| crystal | space group | system | functional | remark | ΔE<sub>f</sub> [eV] |
|---|---|---|---|---|---|
| NiAs-type magnesium telluride | - | neutral oxygen interstitial defect (O<sub>i</sub>), 48-atom cell, Mg-rich | PBEsol | - | -1.7 |
| C15b Ni<sub>4</sub>MgCa | - | neutral boron interstitial defect (B<sub>i</sub>), 24-atom cell, from the pure elements | rSCAN | doubtful: it includes the strain energy of another functional's geometry | 0.9 |
| Zn4SSe2Te | P3m1 | neutral Te vacancy, 32-atom cell, from the pure elements | PBE | - | 2.4 |
| hexagonal hafnium diboride | - | neutral hafnium monovacancy (V<sub>Hf</sub>), 24-atom cell, B-rich | SevenNet-l3i5 (machine-learned potential) | - | 1.1 |
| MoWSe<sub>3</sub>Te | P3m1 | neutral tellurium on the molybdenum site (Te<sub>Mo</sub>), 24-atom cell, from the pure elements | LDA | doubtful: it includes the strain energy of another functional's geometry | 4.8 |
| MoTaC<sub>2</sub> | P-6m2 | neutral hydrogen interstitial defect (H<sub>i</sub>), 36-atom cell, from the pure elements | PBEsol | - | -0.3 |
| HfSnS2Se2 | P3m1 | neutral Sn-on-S antisite (next to 3 Sn), 24-atom cell, from the pure elements | PBE | doubtful: it includes the strain energy of another functional's geometry | 1.9 |
| PbCdI4 | R-3m | neutral V_Cd, 24-atom supercell, elemental reference states | PET-OMat-S+D3(BJ) (machine-learned potential) | - | 3.2 |